Within SevenNet-0 (machine-learned potential), orthorhombic YSc2Ga2N5 in Immm is found to have a bulk modulus of 197 GPa.

Within DFT-PBEsol, GaSb (4 GPa) is found to have a bulk modulus of 71 GPa. When GaSb (F-43m) at ambient pressure is measured, the bulk modulus is 56.43 GPa.

Within MACE-MPA-0 (machine-learned potential), TiNbCo4 in F-43m is found to have a bulk modulus of 203 GPa.

monoclinic NbOBr3 in C2/m was studied in rVV10, where its bulk modulus equals 26 GPa.

Within PET-MAD-S 1.6 (machine-learned potential), trigonal Sn2GeS3 in P-3m1 is found to have a bulk modulus of 56 GPa.

Within DFT-PBE, hexagonal NaLiHg in P-6m2 is found to have a bulk modulus of 19 GPa.

Within MACE-MPA-0 (machine-learned potential), monoclinic WMo7 in P2/m is found to have a bulk modulus of 317 GPa.

Within DFT-r2SCAN, GeSi in Fm-3m is found to have a bulk modulus of 90 GPa.